Calculated properties

Calculations on Rb2SiOSe2 [C2/m] with r2SCAN+rVV10 shifted to the HSE06 gap yield an onset of direct absorption at 1 per μm of 4.07 eV, a calculated onset above band gap of 0.26 eV, an onset of direct absorption at 10 per μm of 4.67 eV, a direct absorption at 589 nm of 0.00 per μm and an efficiency of an ideal solar cell 0.5 μm thick by direct absorption of 0.0 %.
Calculations on Magnéli phase Ti₇O₁₃ with r2SCAN+U yield a Curie Weiss temperature of -2.8 K.
With r2SCAN meta-GGA, we obtain for TaZrScO₆ [P4₂nm] a distance to the next valence band of 0.25 eV.
Calculations on SmNiO3 [Pnma] with r2SCAN meta-GGA yield a mean spins with what they induce (Ni) of 1 μB.
With r2SCAN meta-GGA, we obtain for Ba₂CuAs₂O₈ [C2/m] an elastic constant (C11) of 103 GPa, an elastic constant (C12) of 43.4 GPa, an elastic constant (C13) of 32.6 GPa, an elastic constant (C22) of 154 GPa, an elastic constant (C23) of 25.4 GPa and an elastic constant (C33) of 84.1 GPa.
With r2SCAN+rVV10 shifted to the HSE06 gap, we obtain for SrAg2Br4 [C2/m] a refractive index at long wavelengths of 1.90, an electronic permittivity of 3.62, a refractive index at 589 nm of 1.96, a birefringence at long wavelengths of 0.060, a birefringence at 589 nm of 0.073 and a Abbe number of 22.
With r2SCAN meta-GGA, we obtain for Zr4GeN2 [Cmcm] an elastic constant (C11) of 292 GPa, an elastic constant (C12) of 126 GPa, an elastic constant (C13) of 127 GPa, an elastic constant (C22) of 272 GPa, an elastic constant (C23) of 137 GPa and an elastic constant (C33) of 299 GPa.
Calculations on VSb₃P₄O₁₆ [Pm] with r2SCAN+U yield a formation energy of -2.15 eV/atom.